Calculated properties

Q: What does SevenNet-l3i5 (machine-learned potential) give for ordered Al0.75In0.25P [P-43m]?
A: The lowest q = 0 optical phonon frequency ν_opt (minus sign if imaginary) is 100.8 cm-1.

Task: estimate the GFN1-xTB (tight binding) result for GeSi4C5 [I-4m2] (+1.6% biaxial strain in the (001) plane) (remark: doubtful).
Answer: effective mass of electrons 0.42 m_0